Calculated properties

| formula | space group | case | functional | result |
|---|---|---|---|---|
| CrSI | Pmmn | - | r2SCAN+rVV10 | cell volume per atom 25.6 A^3/atom |
| Hf4SnC2Sb | P-6m2 | 121Sb Mössbauer spectrum | DFT-r2SCAN | δ(Sb) relative to InSb 0.56 mm/s; Sb quadrupole coupling constant 6.98 mm/s; EFG V_zz (Sb) -15.9 ×10²¹ V/m²; η_Q(Sb) 0.00 |
| Fe2Ni6Ir | C2/m | - | DFT-r2SCAN | Fe atomic magnetic moment μ(Fe) 3.12 μB; Ir atomic magnetic moment μ(Ir) 0.60 μB |
| SrCa8Bi6 | R-3 | - | r2SCAN+rVV10 shifted to the HSE06 gap | refractive index perpendicular to the c axis at 589 nm 4.33; refractive index at 589 nm for light polarized along c 4.70 |